* ZnCl on Co(0001): optB88-vdW//rev-vdW-DF2 (remark: the same calculation in rev-vdW-DF2 missed its lab check) formation energy (against Zn(s), HCl(g) and H2(g)) -1.55 eV